Calculated properties

Formula; Space group; Method; m_e* (DOS) [m₀]; CB effective density of states at room temperature [cm^-3]; E(next same-spin CB) − E(lowest CB) [eV]; Valence-band hole effective mass [m₀]; m_dh* [m₀]; Valence-band effective DOS at room temperature [cm^-3]
tetragonal MoNaCl₆; P4₂/m, #84; r2SCAN+U+rVV10; 3.2; 1.4e+20; 0.00; 8.1; 10; 8.4e+20